HCHO adsorbed on (110)-oriented molybdenum after prior adsorption of 2.3 C₅H₅ groups per nm², simulation cell of 1.75 nm² in the surface plane / RPBE//rev-vdW-DF2 (remark: the same calculation in rev-vdW-DF2 missed its lab check on clean surfaces) / adsorption energy (negative if bound) -1.33 eV